Q: What does transition-state theory on optB88-vdW//r2SCAN+rVV10 (no better than guessing on published processes) give for the initial uptake of dimethylbis(methylcyclopentadienyl)hafnium with no inhibitor on NH2/NH-terminated a-Si3N4 (4.3 and 4.3 nm⁻², respectively) versus OH-terminated a-SiO2 (4.1 nm⁻²) (precursor at 10 Pa) (remark: r2SCAN+rVV10 missed its lab check on sticking probabilities; first steps on ideal surfaces, not a film's selectivity; one patch of a glass that a learned potential made; the slab has a lower form; this approach missed its lab check on selectivity)?
A: The log10 of the uptake rate on Si3N4 over that on SiO2 (150 °C) is -7.8, the log10 of the uptake rate on Si3N4 over that on SiO2 (250 °C) is -7.6 and the log10 of the uptake rate on Si3N4 over that on SiO2 (350 °C) is -7.1.